DFT results

According to PBEsol+DMFT, CrFePt6 (space group P4/mmm) (+0.8% isotropic strain within the (110) plane) has a largest lasting moment of a d shell in the paramagnet of 3.654 μB and a largest instantaneous moment of a d shell of 3.869 μB.
At the PBEsol+DMFT level, V2MoS8 (space group Cmm2) (at 1 GPa) shows a largest lasting moment of a d shell in the paramagnet of 0.168 μB, a largest instantaneous moment of a d shell of 1.739 μB and a mass enhancement of the quasiparticles of 1.095.
At the PBEsol+DMFT level, B<sub>2</sub>Mn (space group P6/mmm) (under uniaxial strain of +1.2% in the [0001] direction) shows a largest lasting moment of a d shell in the paramagnet of 1.581 μB and a largest instantaneous moment of a d shell of 2.344 μB.
At the PBEsol+DMFT level, MgNb2S4 (space group Imm2) (at 4 GPa) shows a largest lasting moment of a d shell in the paramagnet of 0.085 μB and a largest instantaneous moment of a d shell of 1.656 μB.